Simulation summary

TASK on r²SCAN geometries gives GaN:Ge (P63mc, [Ge] = 1.2×10²¹ cm⁻³, 2.78% of Ga sites) (neutral dopants in a periodic supercell, undoped r2SCAN lattice parameters, without SOC) (remark: not checked against measurements) an energy shift of the top of the valence band on doping, with the cores of the host atoms lined up of -0.047 eV, a retained spectral weight at the valence band maximum (VBM) of 96 %, a Ge contribution to the valence band maximum of 0.2 %, a doping-induced conduction band edge shift (aligned at the host cores) of -0.140 eV, a fraction of spectral weight preserved at the conduction band edge of 98 % and a Ge character at the bottom of the conduction band of 2.5 %.